Simulation summary

Compound & Case & Functional & Remark & d_SAM (top uncoated-surface atom to top adsorbate atom, excl. H) [Å] \\
\hline
bare rutile SnO2(110) & ordered monolayer of the carboxylic acid C12H22O2 (R-COOH → RCOO* + H*, R = undec-10-enyl, H* on a surface anion), 4.66 molecules per nm², 2 per cell & rev-vdW-DF2 & this kind of calculation missed its lab check; sensitive to the slab's thickness; not every molecule is bonded to the surface; protons moved, so the layer isn't quite the equation's product & 13.0 \\